monoclinic LaScGe2O7 [C2], neutral interstitial O, 33-atom supercell, elemental reference states by MACE-MPA-0 (machine-learned potential) → formation energy 1.2 eV
orthorhombic ScOCl (scandium oxychloride) [Pmmn], sheet, 3-layer stack by DFT-LDA → cleavage energy E_cl 0.2 J m⁻²
cubic FeNbF6 [Fm-3m], neutral vacancy on the F sublattice, supercell size: 32 atoms by r²SCAN → average DOS within approximately ±0.4 eV of the Fermi level 0.262 states/eV per atom, spin polarisation in the vicinity of the Fermi level -99.94 %, M_tot per cell 11 Bohr magnetons, maximum site-projected spin moment 3.683 Bohr magnetons
trigonal Mg2CdZnSe4 (11-20) [P3m1], 10.4 Å thick layer by HSE → calculated bandgap energy 2.9 eV